Simulation summary

ordered ZrTiSi₀.₇₅Ge₀.₂₅ (space group I4mm)
functional: LDA
remark: doubtful: it includes the strain energy of another functional's geometry
mixing enthalpy with respect to P4/nmm ZrTiSi and P4/nmm ZrTiGe: -0.020 meV/atom